Computed values

GGA-PBEsol predicts that Li<sub>6</sub>FeCl<sub>8</sub> Suzuki phase (remark: doubtful: the average over energy may be far from the value at the Fermi level itself, and can even change the other way) has a density of states within about 0.4 eV of the Fermi energy of 0.279 states/eV per atom.
OFR2 gives neutral H in an interstitial position in neptunium boride (NpB<sub>2</sub>) (No. 191) (24 atoms/cell) a density of states within about 0.4 eV of the Fermi energy of 0.857 states/eV per atom, a spin polarisation in the vicinity of the Fermi level of 11.47 %, a total spin moment per cell of 1.626 Bohr magnetons and a highest spin moment of any atom of 2.073 Bohr magnetons.
r²SCAN predicts that Ca<sub>2</sub>Ni intermetallic (No. 2) has a density of states within about 0.4 eV of the Fermi energy of 0.770 states/eV per atom.
LDA predicts that Se substituting for Te in Sc4CuTe (P21/m) (1 in 4) has a density of states within about 0.4 eV of the Fermi energy of 1.152 states/eV per atom.
LDA gives In substituting for Ti in titanium cobalt silicide (TiCoSi) (No. 189) (1-in-9 replacement) (remark: doubtful: the average over energy may be far from the value at the Fermi level itself, and can even change the other way) a density of states within about 0.4 eV of the Fermi energy of 0.747 states/eV per atom.
GGA-PBEsol gives a neutral vanadium-site vacancy in TaVMoRu intermetallic (No. 99) (32 atoms/cell) a density of states within about 0.4 eV of the Fermi energy of 0.655 states/eV per atom.
HSE gives a neutral Co interstitial in molybdenum cobalt silicide (MoCo<sub>3</sub>Si<sub>5</sub>) (No. 119) (36 atoms/cell) a density of states within about 0.4 eV of the Fermi energy of 0.125 states/eV per atom.
GGA-PBEsol gives a neutral Ga interstitial in La5Pd2Ga (Fmmm) (32-atom cell) a density of states within about 0.4 eV of the Fermi energy of 1.028 states/eV per atom.
r²SCAN gives Fe substituting for Cu (site 3 of 3) in Ti<sub>3</sub>Cu<sub>4</sub>Al intermetallic (No. 25) (1-in-16 replacement) a density of states within about 0.4 eV of the Fermi energy of 0.673 states/eV per atom, a spin polarisation in the vicinity of the Fermi level of -4.56 %, a total spin moment per cell of 1.985 Bohr magnetons and a highest spin moment of any atom of 2.326 Bohr magnetons.
r²SCAN predicts that Mo substituting for Nb in NbPdCu<sub>4</sub> intermetallic (No. 216) (1-in-4 replacement) has a density of states within about 0.4 eV of the Fermi energy of 0.573 states/eV per atom.
LDA gives P substituting for C (site 5 of 5) in Si<sub>6</sub>C<sub>5</sub>Ge (No. 6) (10% P doping) a density of states within about 0.4 eV of the Fermi energy of 0.120 states/eV per atom.
HISS gives Cu<sub>6</sub>ZnGa intermetallic (No. 187) a density of states within about 0.4 eV of the Fermi energy of 0.219 states/eV per atom.
GGA-PBEsol predicts that Pt substituting for Ni in Heusler Rh<sub>2</sub>NiSn (1-in-8 replacement) has a density of states within about 0.4 eV of the Fermi energy of 1.190 states/eV per atom, a spin polarisation in the vicinity of the Fermi level of -40.95 %, a total spin moment per cell of 7.566 Bohr magnetons and a highest spin moment of any atom of 0.746 Bohr magnetons.
SCAN+rVV10 gives Cd substituting for In (site 1 of 3) in IrIn<sub>6</sub> intermetallic (No. 123) (1-in-24 replacement) a density of states within about 0.4 eV of the Fermi energy of 0.401 states/eV per atom.
HISS predicts that Hf substituting for La (site 2 of 2) in La<sub>6</sub>RuIr<sub>2</sub>Rh intermetallic (No. 146) (1-in-18 replacement) has a density of states within about 0.4 eV of the Fermi energy of 0.460 states/eV per atom.
LDA gives C15 ZrFe<sub>2</sub> a density of states within about 0.4 eV of the Fermi energy of 1.021 states/eV per atom, a spin polarisation in the vicinity of the Fermi level of -15.84 % and a highest spin moment of any atom of 1.766 Bohr magnetons. When ZrFe2 (Fd-3m) is measured, the ordered moment is 1.56 μB (MgCu2 type, for Fe).
WC predicts that Nb<sub>9</sub>SeS<sub>8</sub> (No. 160) (far configuration) has a density of states within about 0.4 eV of the Fermi energy of 0.622 states/eV per atom.
WC gives A15 Nb3Al (Pm-3n) a density of states within about 0.4 eV of the Fermi energy of 1.290 states/eV per atom.
r²SCAN gives a neutral Au antisite on the Ba site in BaPd<sub>2</sub>Au<sub>4</sub> intermetallic (No. 139) (28 atoms/cell) (remark: doubtful) a density of states within about 0.4 eV of the Fermi energy of 0.418 states/eV per atom.
BEEF-vdW predicts that a neutral Sr-site vacancy (site 2 of 2) in strontium hafnium aluminum oxide (Sr<sub>3</sub>HfAl<sub>2</sub>O<sub>9</sub>) (No. 164) (45 atoms/cell) has a density of states within about 0.4 eV of the Fermi energy of 0.695 states/eV per atom.
GGA-PBEsol gives V substituting for Ta (10-fold site) in Ta2Ni3 (P4/nmm) (1 in 16) a density of states within about 0.4 eV of the Fermi energy of 0.546 states/eV per atom.
WC gives a neutral Ba-site vacancy in barium gold silver silicide (Ba<sub>2</sub>Au<sub>4</sub>AgSi<sub>3</sub>) (No. 115) (30 atoms/cell) a density of states within about 0.4 eV of the Fermi energy of 0.432 states/eV per atom.
LAK gives HfPdZn<sub>2</sub> intermetallic (No. 216) a density of states within about 0.4 eV of the Fermi energy of 0.360 states/eV per atom.
HSE predicts that Mg substituting for Cu in infinite-layer CaCuO<sub>2</sub> (12.5% Mg doping) has a density of states within about 0.4 eV of the Fermi energy of 0.130 states/eV per atom.